With rev-vdW-DF2, we obtain for the Al_Pd defect 3.9 Å below the Pd(100) surface (remark: this method missed its lab check on pure metals) a substitutional formation energy E_form (Al supplied by solid aluminum, Pd removed to solid palladium) of -2.85 eV.